Computed values

- TmNiBeSi (Cmc21): DFT (PBE) density 7.38 g/cc, DOS at E_F 0.35 per eV per atom
- PbPtBr6 (P42/m): r2SCAN meta-GGA density 5.78 g/cc, signed distance to the hull of all other phases (positive above) -41 meV atom⁻¹, cohesive energy 2.71 eV per atom
- LiMg4Ni2Sb3 (P3m1), NM calculation: r2SCAN meta-GGA density 4.94 g/cc, cohesive energy 2.83 eV per atom, DOS at E_F 0.23 per eV per atom
- LiBiSe2 (I41/amd): r2SCAN meta-GGA density 6.34 g/cc, signed distance to the hull of all other phases (positive above) 26 meV atom⁻¹, cohesive energy 3.02 eV per atom
- CaSnBr4 (P21/m): r2SCAN+rVV10 density 4.57 g/cc, cohesive energy 3.47 eV per atom
- Pt13Sn3 (Im-3m): DFT (PBE) density 18.24 g/cc, signed distance to the hull of all other phases (positive above) 33 meV atom⁻¹, cohesive energy 5.34 eV per atom, DOS at E_F 1.07 per eV per atom
- Sr2CrRuO6 (R-3): r2SCAN+U+rVV10 density 6.04 g/cc, signed distance to the hull of all other phases (positive above) -68 meV atom⁻¹
- La3NbSb5 (P63/mcm): r2SCAN meta-GGA density 7.35 g/cc, cohesive energy 4.51 eV per atom, DOS at E_F 0.422 per eV per atom
- LuCoPb (P-62m): r2SCAN meta-GGA density 12.17 g/cc, signed distance to the hull of all other phases (positive above) 149 meV atom⁻¹, cohesive energy 4.15 eV per atom, DOS at E_F 0.49 per eV per atom
- Fe3CoB2 (Pma2): r2SCAN meta-GGA density 7.63 g/cc, signed distance to the hull of all other phases (positive above) 16 meV atom⁻¹, cohesive energy 5.42 eV per atom, DOS at E_F 0.47 per eV per atom
- MnNiSi (F-43m): r2SCAN meta-GGA density 5.81 g/cc, cohesive energy 4.51 eV per atom, DOS at E_F 0.44 per eV per atom
- SrFe3O6 (C2/m): r2SCAN meta-GGA density 4.33 g/cc, signed distance to the hull of all other phases (positive above) 116 meV atom⁻¹, cohesive energy 5.15 eV per atom
- Al3BC3 (P63/m): r2SCAN meta-GGA density 3.16 g/cc, cohesive energy 5.67 eV per atom; vs experiment: Al3BC3 (phase not stated): density = 2.58 g/cm³ (ceramic)
- Tc4Al11 (P-1): r2SCAN meta-GGA density 5.27 g/cc, signed distance to the hull of all other phases (positive above) 74 meV atom⁻¹, cohesive energy 4.74 eV per atom, DOS at E_F 0.38 per eV per atom
- CaMnSn (P4/nmm): r2SCAN meta-GGA density 4.70 g/cc, signed distance to the hull of all other phases (positive above) -43 meV atom⁻¹, cohesive energy 3.40 eV per atom
- K2FeCl6 (Fm-3m): DFT (PBE) density 2.40 g/cc, cohesive energy 2.96 eV per atom